1. YScO₃(001)/hexagonal Co(101̄1) junction, which rearranged: r2SCAN+rVV10 (remark: this method missed its lab check) out-of-plane electronic dielectric constant of the film 4.44
2. epitaxial BaTiO₃/Ge(001) junction, with 6 added O atoms: r2SCAN+rVV10 (remark: not checked against measurements) out-of-plane electronic dielectric constant of the film 5.73
3. Pbca HfO2(010) on Im-3m Mo(100): r2SCAN+rVV10 (remark: this method missed its lab check) out-of-plane electronic dielectric constant of the film 4.88
4. LaOBr(001)/Pt(100) junction: r2SCAN+rVV10 (remark: this method missed its lab check) out-of-plane electronic dielectric constant of the film 4.26
5. ScAl₃N₄(010)/Ru(101̄1) junction: r2SCAN+rVV10 (remark: this method missed its lab check) out-of-plane electronic dielectric constant of the film 4.80
6. rhombohedral Ga₂O₃(0001)/graphene junction: r2SCAN+rVV10 (remark: this method missed its lab check) out-of-plane electronic dielectric constant of the film 3.94
7. P4/nmm LaOF(001) on Fm-3m Au(100): r2SCAN+rVV10 (remark: this method missed its lab check) out-of-plane electronic dielectric constant of the film 3.15
8. P21/c La2SiO5(010) on Im-3m Mo(100): r2SCAN+rVV10 (remark: this method missed its lab check) out-of-plane electronic dielectric constant of the film 3.66
9. Si₂N₂O(010)/Ti(101̄0) junction: r2SCAN+rVV10 (remark: this method missed its lab check) out-of-plane electronic dielectric constant of the film 3.27
10. P21 HfZrO4(102) on P63/mmc Ti(0001), which rearranged: r2SCAN+rVV10 (remark: this method missed its lab check) out-of-plane electronic dielectric constant of the film 4.87
11. P42/nmc ZrO2(001) on P63mc MoN(10-10): r2SCAN+rVV10 (remark: this method missed its lab check) out-of-plane electronic dielectric constant of the film 4.74
12. cubic ZrO₂(110) (distorted by relaxation)/Ag(110) junction: r2SCAN+rVV10 (remark: this method missed its lab check) out-of-plane electronic dielectric constant of the film 5.02
13. t-HfO₂(101)/hexagonal Co(0001) junction: r2SCAN+rVV10 (remark: this method missed its lab check) out-of-plane electronic dielectric constant of the film 4.77
14. R-3c Al2O3(0001) on Fm-3m Pd(111): r2SCAN+rVV10 (remark: this method missed its lab check) out-of-plane electronic dielectric constant of the film 3.09
15. monoclinic Al₂O₃(100)/Au(100) junction: r2SCAN+rVV10 (remark: this method missed its lab check) out-of-plane electronic dielectric constant of the film 3.02
16. R-3c Al2O3(0001) on Pm-3m RuAl(111): r2SCAN+rVV10 (remark: this method missed its lab check) out-of-plane electronic dielectric constant of the film 3.09
17. AlN(101̄0)/cubic NbN(100) junction: r2SCAN+rVV10 (remark: this method missed its lab check) out-of-plane electronic dielectric constant of the film 4.20
18. LaOBr(001)/hexagonal Co(101̄0) junction: r2SCAN+rVV10 (remark: carriers leaked into the film; this method missed its lab check) out-of-plane electronic dielectric constant of the film 4.27
19. rhombohedral Al₂O₃(0001)/Ir(111) junction: r2SCAN+rVV10 (remark: this method missed its lab check) out-of-plane electronic dielectric constant of the film 3.09
20. Fm-3m BaF2(111) on Im-3m Mo(111): r2SCAN+rVV10 (remark: this method missed its lab check) out-of-plane electronic dielectric constant of the film 2.30
21. Ca(OH)₂(0001)/Ir(111) junction: r2SCAN+rVV10 (remark: this method missed its lab check) out-of-plane electronic dielectric constant of the film 2.49
22. P41212 TeO2(101) on Fm-3m Ag(111): r2SCAN+rVV10 (remark: this method missed its lab check) out-of-plane electronic dielectric constant of the film 5.26
23. AlN(101̄0)/NiSi(011) junction: r2SCAN+rVV10 (remark: this method missed its lab check) out-of-plane electronic dielectric constant of the film 4.20
24. P21/c La2Si2O7(001) on P4/mmm TiAl(001): r2SCAN+rVV10 (remark: this method missed its lab check) out-of-plane electronic dielectric constant of the film 3.27